Q: What does LDA give for a 2D sheet of Bi5SbS3Te6 (#8) (1L nanosheet)?
A: The energy of formation is -0.2 eV per atom.

Q: What does HSE06 give for RbNaHg2Br6 (#148) (remark: doubtful: it includes the strain energy of another functional's geometry)?
A: The energy of formation is -1.1 eV per atom.